LAK on r2SCAN geometries run on low-density a-InGaZnO4 (ρ = 5.24 g/cm³), O atom (bonded to 1 Ga and 3 Zn; 2.87 Å from the defect) at an O vacancy holding one H (charge -1; as H on metal; the missing O was bonded to 1 In, 1 Ga and 1 Zn; nearest metals Ga at 1.8 Å, Zn at 2.1 Å, In at 2.3 Å, Zn at 2.9 Å and Zn at 3.2 Å) (remark: such values missed their lab check; a learned potential made the glass; it may ionize in a larger cell; metals trap two of the electrons, and in HSE06 such forms are almost never as stable as charge +1) finished: oxygen-17 quadrupolar coupling C_Q = -2.48 MHz